First-principles data

| crystal | symmetry | functional | remark | E$_{mix}$ (ref. LaScY$_{2}$O$_{6}$ and LaScSb$_{2}$O$_{6}$, both R3) [meV/atom] |
|---|---|---|---|---|
| LaScYSbO6 | R3 | DFT-PBE | doubtful: the cell and its end members may not have kept one structure | 70.69 |